Computed values

With DFT-PBE, we obtain for Ge-III(001) surface (H-terminated 10.7 Å slab) an E_vac − E_CBM of 3.95 eV.